Computed values

Compound & Space group & Method & Remark & Magnetic moment [Bohr magnetons per atom] \\
\hline
Gd2Ge2WSiO12 & P312 & r²SCAN+U & the magnetic order is undecided & 0.78 \\
MnCuSb6Te2 & P-3m1 & DFT (PBE) & - & 0.00 \\
MgCl2·2H2O & C2/m & rev-vdW-DF2 & - & 0.00 \\
LaAgPb & P63mc & r2SCAN meta-GGA & - & 0.00 \\
La2CuInSe5 & Cmc21 & r²SCAN+rVV10 & - & 0.00 \\
Cu4TiSe4 & P-43m & HSE06+D3 & - & 0.00 \\
Ca2NiCoO6 & P21/c & r2SCAN meta-GGA & the magnetic order is undecided & 0.00 \\
RaSr2Cl6 & Immm & r²SCAN0 & - & 0.00 \\